DFT results

Within transition-state theory on r2SCAN+rVV10, the reaction [CH3S]* + HfCp(NMe2)3 → NMe2* + [CH3S]Hf(C5H5)(NMe2)2 (HfCp(NMe2)3 = (cyclopentadienyl)tris(dimethylamido)hafnium) at a full inhibitor layer of methanethiol (bound by MeSH → CH3S* + ½ H2; 8.1 per nm²) on bare W(110) surface (1.48 nm² cell, gas at 10 Pa) (remark: not checked against measurements; from a constrained structure, not a true saddle; with estimated vibrations) is found to have a log10 of the prefactor of the reaction from the adsorbed state in s⁻¹ (250 °C) of 8.2 and a log10 of the rate constant of the reaction from the adsorbed state in s⁻¹ (250 °C) of -47.1. Within transition-state theory on r2SCAN+rVV10, the reaction O-[C3H9Si]* + AlEt3 → O-AlEt2* + [C3H9Si]Et (AlEt3 = triethylaluminium) at a full inhibitor layer of (dimethylamino)trimethylsilane (bound by SiMe3(NMe2) + H* → SiC3H9* + C2H7N; 2.8 per nm²) on a-SiO₂ with a surface OH coverage of 4.1 per nm² (1.45 nm² cell, gas at 10 Pa) (remark: not checked against measurements; one patch of a glass that a learned potential made; the slab has a lower form; with estimated vibrations) is found to have a log10 of the prefactor of the reaction from the adsorbed state in s⁻¹ (250 °C) of 9.9 and a log10 of the rate constant of the reaction from the adsorbed state in s⁻¹ (250 °C) of -8.0. Within transition-state theory on r2SCAN+rVV10, the reaction MoO2Br2 → MoOBr2* + O* on bare Ru(0001) surface (1.01 nm² cell, gas at 10 Pa) (remark: this method missed its lab check on sticking probabilities; a higher saddle may lie on the way; a lower path may exist; a structure isn't fully relaxed; the adsorbed molecule has a nearly broken bond; with estimated vibrations) is found to have a log10 of the prefactor of the reaction from the adsorbed state in s⁻¹ (250 °C) of 13.5 and a log10 of the rate constant of the reaction from the adsorbed state in s⁻¹ (250 °C) of -2.0. Within transition-state theory on r2SCAN+rVV10, the reaction Ru(tmm)(CO)3 → Ru(tmm)(CO)2* + CO (Ru(tmm)(CO)3 = tricarbonyl(trimethylenemethane)ruthenium) at a full inhibitor layer of methanesulfonic acid (bound by MeSO3H + NH2* → CH3SO3* + NH3; 3.4 per nm²) on a-Si₃N₄ with 4.3 NH₂/nm² and 4.3 NH/nm² (1.16 nm² cell, gas at 10 Pa) (remark: not checked against measurements; from a constrained structure, not a true saddle; its edge-sharing tetrahedra may be unusually reactive; one patch of a glass that a learned potential made; the slab has a lower form; with estimated vibrations) is found to have a log10 of the prefactor of the reaction from the adsorbed state in s⁻¹ (250 °C) of 13.5 and a log10 of the rate constant of the reaction from the adsorbed state in s⁻¹ (250 °C) of -24.0.